At the r2SCAN meta-GGA level, Ni6Cu5As (Immm) shows an E_f of -0.02 eV/atom.